Compound	Symmetry	Theory	Result
Ag₅Zr	C2/m	DFT-r2SCAN	Ag–Ag nearest-neighbor distance 2.87 Å; distance between the nearest zirconium and silver atoms 2.92 Å
Sr2HfS4	P21/m	r2SCAN+rVV10	distance between the nearest hafnium and sulfur atoms 2.36 Å; distance between the nearest strontium and sulfur atoms 2.95 Å
ZrNb2Si2	P4/mbm	DFT-r2SCAN	Si–Si nearest-neighbor distance 2.42 Å; distance between the nearest niobium and silicon atoms 2.66 Å; distance between the nearest zirconium and silicon atoms 2.73 Å
C14H11KO4	C2/c	r2SCAN+rVV10	distance between the nearest hydrogen and carbon atoms 1.08 Å; distance between the nearest hydrogen and oxygen atoms 1.21 Å; distance between the nearest carbon and oxygen atoms 1.24 Å; C–C nearest-neighbor distance 1.39 Å; distance between the nearest potassium and oxygen atoms 2.66 Å
YSCl	Pmmn	r2SCAN+rVV10	distance between the nearest yttrium and chlorine atoms 2.66 Å; distance between the nearest yttrium and sulfur atoms 2.71 Å
GaCuPtMg	F4̄3m	DFT-r2SCAN	distance between the nearest magnesium and copper atoms 2.66 Å; distance between the nearest magnesium and platinum atoms 2.66 Å; distance between the nearest platinum and gallium atoms 2.66 Å
PdCo₂	P3̄m1	DFT-r2SCAN	Co–Co nearest-neighbor distance 2.41 Å; Pd–Pd nearest-neighbor distance 2.61 Å
Fe₉P₈O₃₂	P1̄	r2SCAN+U	distance between the nearest phosphorus and oxygen atoms 1.50 Å; distance between the nearest iron and oxygen atoms 1.83 Å
Na4LiPa3Se8	R-3m	r2SCAN+rVV10	distance between the nearest protactinium and selenium atoms 2.87 Å; distance between the nearest lithium and selenium atoms 2.88 Å; distance between the nearest sodium and selenium atoms 2.98 Å
SnInLiSe₄	I4̄	r2SCAN+rVV10	distance between the nearest lithium and selenium atoms 2.54 Å; distance between the nearest tin and selenium atoms 2.54 Å; distance between the nearest indium and selenium atoms 2.59 Å
C17H16O3	Pc	r2SCAN+rVV10	distance between the nearest carbon and hydrogen atoms 1.08 Å; distance between the nearest carbon and oxygen atoms 1.36 Å; C–C nearest-neighbor distance 1.38 Å
NpDy₂Tl₂S₆	C2/m	r2SCAN+rVV10	distance between the nearest neptunium and sulfur atoms 2.70 Å; distance between the nearest dysprosium and sulfur atoms 2.73 Å; distance between the nearest thallium and sulfur atoms 3.21 Å
Li3Sr2PaSe6	C2/m	r2SCAN+rVV10	distance between the nearest lithium and selenium atoms 2.66 Å; distance between the nearest protactinium and selenium atoms 2.78 Å; distance between the nearest strontium and selenium atoms 3.05 Å
AuAg₂Te₂	C2/m	r2SCAN+rVV10	distance between the nearest gold and tellurium atoms 2.74 Å; distance between the nearest silver and tellurium atoms 2.77 Å
Rh₃V	Pm3̄m	DFT-r2SCAN	distance between the nearest vanadium and rhodium atoms 2.67 Å
Ga₄ZnCu₃Sr₂	P4̄m2	DFT-r2SCAN	distance between the nearest copper and gallium atoms 2.51 Å; distance between the nearest zinc and gallium atoms 2.53 Å; distance between the nearest strontium and gallium atoms 3.28 Å